Simulation summary

Be$_{11}$Cu$_{6}$Y$_{2}$ (R$\bar{3}$m)
functional: PBE
theoretical density: 5.07 g cm⁻³
signed distance to the hull of all other phases (positive above): 27 meV atom⁻¹
crystal binding energy relative to isolated atoms: 3.88 eV/atom
DOS(E$_{F}$): 0.28 per eV per atom

CoCrO4 (Cmcm)
functional: r²SCAN+U
theoretical density: 4.07 g cm⁻³
signed distance to the hull of all other phases (positive above): -40 meV atom⁻¹
experimental value: CoCrO4 (phase not stated): density = 4 g/cm³ (298 K)

AlInK$_{2}$Te$_{4}$ (I$\bar{4}$)
functional: r²SCAN
theoretical density: 3.94 g cm⁻³
crystal binding energy relative to isolated atoms: 2.98 eV/atom

VO2(M1) (P21/c)
functional: r²SCAN+U
theoretical density: 4.66 g cm⁻³
signed distance to the hull of all other phases (positive above): -26 meV atom⁻¹
experimental value: density = 4.654 g/cm³

Rh$_{6}$CrV (Fm$\bar{3}$m)
functional: r²SCAN
theoretical density: 11.08 g cm⁻³
signed distance to the hull of all other phases (positive above): 13 meV atom⁻¹
crystal binding energy relative to isolated atoms: 5.38 eV/atom

Ni$_{2}$FeMn (P4/mmm)
functional: r²SCAN
theoretical density: 7.99 g cm⁻³
signed distance to the hull of all other phases (positive above): 61 meV atom⁻¹
crystal binding energy relative to isolated atoms: 4.44 eV/atom
DOS(E$_{F}$): 0.55 per eV per atom

IrKS$_{2}$ (P6$_{3}$/mmc)
functional: r²SCAN+rVV10
theoretical density: 6.22 g cm⁻³
crystal binding energy relative to isolated atoms: 4.54 eV/atom

SOF$_{2}$ (Pnma)
functional: r²SCAN+D4
theoretical density: 2.27 g cm⁻³
signed distance to the hull of all other phases (positive above): 6 meV atom⁻¹

CsNiCl3 (P63/mmc)
functional: r²SCAN+U
theoretical density: 3.65 g cm⁻³
signed distance to the hull of all other phases (positive above): -56 meV atom⁻¹

K2BeP2 (Cmc21)
functional: r²SCAN+rVV10
theoretical density: 2.19 g cm⁻³
signed distance to the hull of all other phases (positive above): 28 meV atom⁻¹
crystal binding energy relative to isolated atoms: 3.12 eV/atom

CrO$_{3}$ (Ama2)
functional: r²SCAN+U+rVV10
theoretical density: 3.02 g cm⁻³
experimental value: density = 2.8 g/cm³

NiFeReO6 (P42nm)
functional: r²SCAN+U
theoretical density: 6.94 g cm⁻³
signed distance to the hull of all other phases (positive above): 84 meV atom⁻¹

Ni$_{3}$Ba$_{4}$O$_{9}$ (P$\bar{6}$m2)
functional: r²SCAN+U
theoretical density: 6.26 g cm⁻³
signed distance to the hull of all other phases (positive above): 62 meV atom⁻¹

NiLaSb (P6$_{3}$/mmc)
functional: r²SCAN
theoretical density: 7.42 g cm⁻³
signed distance to the hull of all other phases (positive above): 55 meV atom⁻¹
crystal binding energy relative to isolated atoms: 4.68 eV/atom
DOS(E$_{F}$): 0.34 per eV per atom

FeMnOF$_{5}$ (P1)
functional: r²SCAN+rVV10
theoretical density: 4.13 g cm⁻³
signed distance to the hull of all other phases (positive above): 41 meV atom⁻¹
crystal binding energy relative to isolated atoms: 4.45 eV/atom

TbB$_{4}$ (P4/mbm)
functional: PBE
theoretical density: 6.57 g cm⁻³
signed distance to the hull of all other phases (positive above): -112 meV atom⁻¹
DOS(E$_{F}$): 0.10 per eV per atom
experimental value: density = 6.58 g/cm³ (tetragonal, theoretical density)

Pt$_{2}$SrGe$_{2}$ (I4/mmm)
functional: r²SCAN
theoretical density: 10.31 g cm⁻³
signed distance to the hull of all other phases (positive above): 68 meV atom⁻¹
crystal binding energy relative to isolated atoms: 4.97 eV/atom
DOS(E$_{F}$): 0.49 per eV per atom

GaHgZr (Cmmm)
functional: r²SCAN
theoretical density: 10.09 g cm⁻³
signed distance to the hull of all other phases (positive above): 93 meV atom⁻¹
crystal binding energy relative to isolated atoms: 3.39 eV/atom
DOS(E$_{F}$): 0.41 per eV per atom

Tl2Ca3(CN2)4 (P-3m1)
functional: r²SCAN+rVV10
theoretical density: 4.18 g cm⁻³
signed distance to the hull of all other phases (positive above): 33 meV atom⁻¹
crystal binding energy relative to isolated atoms: 5.46 eV/atom

As$_{2}$O$_{3}$ (C2)
functional: r²SCAN+D4
theoretical density: 4.05 g cm⁻³
experimental value: As2O3 (arsenolite, Fd-3m): density = 3.87 g/cm³ (298 K, X-ray density)

europium cobalt arsenide (EuCo2As2) (I4/mmm)
functional: PBE
theoretical density: 8.20 g cm⁻³
signed distance to the hull of all other phases (positive above): -59 meV atom⁻¹
crystal binding energy relative to isolated atoms: 4.25 eV/atom
DOS(E$_{F}$): 0.81 per eV per atom

Rb2AgAuBr6 (I4/mmm)
functional: r²SCAN+rVV10
theoretical density: 4.97 g cm⁻³
signed distance to the hull of all other phases (positive above): -8 meV atom⁻¹
crystal binding energy relative to isolated atoms: 2.76 eV/atom

WOCl$_{3}$ (P$\bar{1}$)
functional: r²SCAN+rVV10
theoretical density: 4.52 g cm⁻³
crystal binding energy relative to isolated atoms: 4.52 eV/atom

Ir$_{3}$La$_{2}$Si$_{2}$ (Cmcm)
functional: PBE
theoretical density: 10.65 g cm⁻³
crystal binding energy relative to isolated atoms: 6.60 eV/atom
DOS(E$_{F}$): 0.73 per eV per atom